{"formula": "CdTe", "case": "Co(Cd)", "xc": "HSE06", "remark": "this method missed its lab check", "only thermodynamically stable charge state [e]": 0.00}
{"formula": "rutile TiO2", "sg": "P42/mnm", "case": "Ce on Ti's site", "xc": "DD-RSH-CAM", "remark": "a further charge may be stable; not checked against measurements", "only thermodynamically stable charge state [e]": 0.00}